Simulation summary

orthorhombic RbLiCu2I4 in #23 by r2SCAN+rVV10 → E_f -0.8 eV/atom
rhombohedral Ca2CoNbO6 in #148 by r2SCAN+U → cell volume per atom 11 Å³ per atom